Calculated properties

| Crystal | System | Functional | Remark | C_Q(⁶⁷Zn) [MHz] |
|---|---|---|---|---|
| a-InGaZnO₄ model prepared by cooling at 3 K/ps | Zn atom (bonded to 4 O; 3.47 Å from the defect) at interstitial H (charge -1; as H on metal; nearest metals Zn at 1.7 Å, In at 1.8 Å, In at 2.8 Å, Ga at 3.3 Å and Zn at 3.5 Å) | LAK on r²SCAN geometries | such values missed their lab check; a learned potential made the glass; usually not the lowest form at this charge | 10.4 |